NaSn₅ [P4̄2₁m] by phonons alone in r2SCAN, at 300 K -> mean free path of conduction electrons at 300 K with the r2SCAN meta-GGA 11.9 nm
ThGaAl [P6̄m2] by phonons alone in r2SCAN, at 300 K -> mean free path of conduction electrons at 300 K with the r2SCAN meta-GGA 20.9 nm